With PBEsol, we obtain for perovskite CaTiO3 with 4 K for Ca and 4 Ta for Ti in 8 formula units (one quasi-random cell, stress-free) (remark: not checked against measurements; the perovskite cell's tilts and polarity may come from its cation order) an energy relative to 0.5 perovskite CaTiO3 + 0.5 perovskite KTaO3 of 171.9 meV per formula unit.